hydroxylated wurtzite ZnO(10-10) slab with surface densities of 3.0 terminal OH, 3.0 bridging OH and 3.0 H2O per nm², C atom (in C9H24HfN3; bonded to 3 H and N; 2.5 Å above the adsorbate-free surface's top heavy atom) of the adsorbed product of the step O-H* + Hf(NEtMe)4 → O-Hf(NEtMe)3* + HNEtMe, 0.75 nm⁻² coverage
functional: r2SCAN+rVV10
remark: the product may have lower forms
carbon–hydrogen bond length: 1.10 Å
carbon–nitrogen bond length: 1.45 Å

hydrolysis of the Si–O bond in the SiO2 cluster model Si(OSiH3)(OH)2-OSiH3 by H2O in aqueous solution, microsolvated by 4 additional waters, in pure water, associative channel
functional: ωB97M-V/C-PCM//B3LYP-D4
remark: this method missed its lab check
ΔG of the reactant complex vs. separated reactants (25 °C): 15.5 kJ/mol
Gibbs free energy of the first transition state (Si-O bond formation) relative to the separated reactants at 25 °C: 62.1 kJ/mol
relative Gibbs energy of intermediate 1 (adduct, 25 °C, separated reactants = 0): 57.5 kJ/mol
Gibbs free energy of TS2 (2 H transfers) relative to the separated reactants at 25 °C: 89.2 kJ/mol
ΔG of the second intermediate vs. separated reactants (adduct, 25 °C): 92.1 kJ/mol
relative Gibbs energy of intermediate 3 (adduct, 25 °C, separated reactants = 0): 72.7 kJ/mol

reaction RhH(PF3)4(g) + Al(N(CH3)2)3(g) → RhAl(s) + HN(CH3)2(g) + 4 PF3(g) + 2 CH3NCH2(g) + H2(g)
functional: CCSD(T) with measured sublimation enthalpies and rev-vdW-DF2's formation energy of the solid
reaction enthalpy at 298 K: 2.83 eV

amorphous InGaZnO_x (In/Ga/Zn molar ratio 1/4/1), O atom (bonded to 1 In and 2 Ga; 3.87 Å from the defect) at an O vacancy (charge 0; the missing O was bonded to 1 In and 2 Ga; nearest metals Ga at 1.8 Å, In at 1.8 Å, Ga at 2.6 Å, Ga at 3.3 Å and Ga at 3.3 Å)
functional: LAK on r2SCAN geometries
remark: such values missed their lab check; a learned potential made the glass
electric quadrupole coupling constant C_Q of the O-17 nucleus: 5.37 MHz

monoclinic HfO2, W_Hf-La_Hf, charge +2, spin 1/2, about C1 symmetry, nucleus: W with 7 O at 1.83 to 2.23 Å, part of the defect, 4.6 Å from the atom with the most spin
functional: PBEsol on HSE06 geometries
remark: transition-metal guests' couplings missed their lab check; the PAW potential made test molecules' isotropic parts too large; the isotropic part lacks core polarization
isotropic hyperfine parameter a for ¹⁸³W: -0.24 MHz

alpha-GaN, V_N-Mn_Ga, energetically preferred configuration in each charge state
functional: HSE06
remark: not checked against measurements
ε(+1/0) − E_VBM at ΔV/V = -1.5% (hydrostatic): 0.857 eV
ε(+1/0) − E_VBM at ΔV/V = +1.5% (hydrostatic): 0.835 eV
(+1/0) charge transition level above the VBM at -2% biaxial strain in the (001) plane: 0.648 eV
(+1/0) charge transition level above the VBM at +2% biaxial strain in the (001) plane: 0.894 eV
defect level E(+1/0) − E_v in the most stable orientation, uniaxially stressed along [100] to -1% strain: 0.778 eV
defect level E(+1/0) − E_v in the most stable orientation, uniaxially stressed along [100] to +1% strain: 0.850 eV

aqueous conversion of [Sb(C2H4NO2)2(OH)(H2O)] (distorted pentagonal pyramidal, singlet, ligand bound by 2 amine N and 2 carboxyl O) to [Sb(C2H4NO2)2(OH)] (square pyramidal, singlet, ligand bound by 2 amine N and 2 carboxyl O), balanced by liquid water; ligand, in any protonation state: glycinate
functional: r2SCAN-D4/SMD//B3LYP-D4 with no outer waters
remark: not checked against measurements
standard ΔG at 25 °C: -5.1 kJ/mol

InGaZnO4 (space group P2/m), Li on Zn's site next to Sn on Ga's site, Ga and Zn ordered in rows, charge +1, spin 1/2, about C1 symmetry, nucleus: Sn with 5 O at 1.96 to 2.08 Å, part of the defect, 4.14 Å from the atom with the most spin
functional: DD-PBE0 on HSE06 geometries
remark: the isotropic part lacks core polarization
Fermi contact term of the ¹¹⁹Sn hyperfine interaction: 9.44 MHz
anisotropic part (A∥ − a)/2 of the ¹¹⁹Sn hyperfine interaction: -0.42 MHz

F interstitial at the Al-terminated θ-CuAl2(001)–N-terminated WC-type TaN(0001) coincidence interphase boundary, 1.08 nm² of interface per solute atom, surface cell ratio 3:15, relative rotation 15°, residual TaN strain 0.1% / -3.7%
functional: PBEsol
remark: the same calculation in r2SCAN missed its lab check; an idealized interface, with no sites tried inside the TaN; it's nearly two separate defects in one place; the fracture surfaces are metastable; the conductor would break within itself first
change in ideal work of separation per segregant atom, Rice-Wang thermodynamic model, segregant on the CuAl2 fracture surface (negative if embrittling): -0.65 eV

pristine Mo(110), C atom (bonded to 3 F, and to Mo of the surface) of intact adsorbed CF3, 0.89 nm⁻² coverage
functional: PBEsol ΔSCF on r2SCAN+rVV10 geometries
remark: not checked against measurements
XPS chemical shift of C 1s vs. C bonded to 4 H in CH4(g) (adsorbate-free surface work function added): 3.56 eV

cubic SiC (space group F-43m, #216), Si-site Cr at the 90° C-core Shockley partial, Burgers vector 1/6⟨112⟩, line along ⟨110⟩, glide plane (111), core structure: glide set, with the double-period reconstruction, one defect per 12.3 Å of line
functional: r2SCAN
remark: this method missed its lab check in Si
binding energy to the dislocation in charge state 0 (positive = attractive): 0.69 eV

N dopant at the O site of amorphous In-Zn-O with cation ratio In:Zn = 1:5, O site originally coordinated by two Zn at 2.08 and 2.08 Å and two In at 2.20 and 2.31 Å
functional: HSE06 (relaxed in HSE06)
remark: a learned potential made the glass; not checked against measurements, and a related check on crystals missed; one site in one model; includes a lasting rearrangement of the glass
(0/+1) thermodynamic transition level below the conduction band edge: 0.39 eV
(-1/+1) thermodynamic transition level above the valence band edge: 1.50 eV
(0/+1) thermodynamic transition level above the valence band edge: 1.74 eV

the gas-phase protolysis Sn(CH3O)(CH3)3 + CH3OH → Sn(CH3O)2(CH3)2 + CH4
functional: r2SCAN-D4//ωB97X-D3(BJ)
molar reaction enthalpy Δ_rH at T = 298 K: -62.1 kJ/mol

monoclinic Ga2O3, Cd_Ga, charge 0, spin 1/2, on the Ga site with 6 O at a mean 2.00 Å, about C1 symmetry, nucleus: Cd with 6 O at 2.11 to 2.26 Å, part of the defect, 2.17 Å from the atom with the most spin
functional: DD-PBE0 on HSE06 geometries
remark: the isotropic part lacks core polarization
¹¹¹Cd isotropic hyperfine coupling constant: 437 MHz
anisotropic ¹¹¹Cd hyperfine coupling constant b (A∥ = a + 2b): -55.8 MHz

SiF4* → SiF3* + F* on the Si/Ti-terminated C54-TiSi2(131) surface (lattice parameters a < b < c)
functional: optB88-vdW//rev-vdW-DF2
remark: not checked against measurements
reaction energy with each species adsorbed separately: -1.41 eV

gas-phase dissociative ionization e⁻ + Hf(EtCp)(NMe2) → Hf(EtCp) + NMe2⁺ (rearranged) + 2 e⁻
functional: r2SCAN-D4//ωB97X-D3(BJ)
remark: not checked against measurements
0 K thermochemical threshold energy: 9.73 eV

(101) face of α-cristobalite (SiO2) bearing 4.9 single silanols (≡Si–OH) per square nanometre, reaction O-SiH(NMe2)(OH)* + H2O → O-SiH(OH)2* + HNMe2 (co-reactant's ligand exchange; following O-H* + SiH(NMe2)3 → O-SiH(NMe2)2* + HNMe2 and then O-SiH(NMe2)2* + H2O → O-SiH(NMe2)(OH)* + HNMe2; the grafted Si is bonded to one O of the surface), slab area 1.63 nm² per cell
functional: HSE06-D3(BJ)//r2SCAN+rVV10
remark: not checked against measurements
energy of adsorption of the unreacted species (exothermic taken as negative): -0.87 eV
energy of reaction ΔE_r (reactants and products both separated): 0.05 eV
reaction energy ΔE at the best site sampled, with reactants and products at infinite separation: -0.49 eV

monoclinic ZrO2 (space group P21/c, #14), N_O-C_O, charge +2, spin 1/2, on the O site with 3 Zr at a mean 2.09 Å and the O site with 3 Zr at a mean 2.09 Å, about C1 symmetry, nucleus: O with 4 Zr at 2.12 to 2.37 Å, 3.53 Å from the atom with the most spin
functional: HSE06
principal component of A(¹⁷O) with the smallest absolute value: -3.56 MHz
oxygen-17 hyperfine interaction tensor eigenvalue with the middle absolute value: -3.61 MHz
¹⁷O A-tensor eigenvalue of largest magnitude: -8.24 MHz
core-polarization contribution to the ¹⁷O isotropic hyperfine coupling constant: 1.04 MHz

amorphous Ga-Zn oxide (Ga:Zn = 5:1), Zn atom (bonded to 4 O; 3.67 Å from the defect) at interstitial H (charge -1; as a hydroxyl; nearest metals Ga at 2.4 Å, Ga at 2.6 Å, Zn at 2.7 Å, Ga at 3.0 Å and Ga at 3.2 Å)
functional: r2SCAN
remark: not checked against measurements; a learned potential made the glass; metals trap two of the electrons; includes a lasting rearrangement of the glass; without the cell's charged background, about 0.2 eV higher per unit of positive charge; with the core hole its sign may differ
initial-state Zn 1s core-level binding energy shift relative to the Zn average in the defect-free film: -0.24 eV
Zn 1s binding energy shift without final-state effects, relative to the same atom in the absence of the defect: 0.10 eV

cubic ordered In0.25Al0.75P (space group P-43m, #215), Ru_Al, ordered alloy
functional: HSE06
spectral width of the emission at T = 300 K (e⁻ capture, initial q = +1): 0.26 eV

surface-hydroxylated α-Al2O3(0001) with bridge-bonded OH at an areal density of 15.3 nm⁻², band of the bend of OH bonded to two Al (mixed with the Si-O stretch of O bonded to two Al and Si; the 2nd highest in wavenumber of 3 such; one mode per cell) at the reacting site before the step O-SiMe3* + Al2Me6 → O-Al2Me5* + SiMe4 (earlier: SiMe3(NMe2) binds at O-H and loses NMe2 as HNMe2), supercell cross-section 1.4 nm²
functional: PBEsol
remark: not checked against measurements
infrared intensity I_⊥ (per cell, field perpendicular to the surface plane): 29 km/mol

reaction Ru(C2H5)Cp(CO)2* + O* → Ru(C2H5)Cp(CO)* + CO2* on Ru(10-11)
functional: optB88-vdW//rev-vdW-DF2
remark: the same calculation in rev-vdW-DF2 missed its lab check; the saddle is only one stage's, and another may be higher; the barrier may be far too high, as the path may not begin at the reactant's lowest pose; DFT didn't follow the whole path
transition-state energy relative to the separately adsorbed reactants: 1.51 eV

RhSi (space group Pnma), Au migration by the interstitial mechanism, axes b < a < c
functional: r2SCAN
QTAIM (Bader) net atomic charge of Au at the saddle point: -1.62 e
m_Au at the TS: 0 μ_B
relaxation volume ΔV_rel at the transition state: 25.9 Å^3
minimum Au-Si distance at the transition state: 2.25 Å
minimum Au-Rh distance at the transition state: 2.58 Å

bare CoSi2(111), ending in a Si-Co-Si trilayer, ordered monolayer of the carboxylic acid C13H26O2 (R-COOH → RCOO* + ½ H2, R = dodecyl), packing density 4.1 molecules/nm², 2 per supercell
functional: BEEF-vdW on rev-vdW-DF2 geometries
remark: this kind of calculation missed its lab check; such changes were mostly too negative
work function change upon coating: -2.55 eV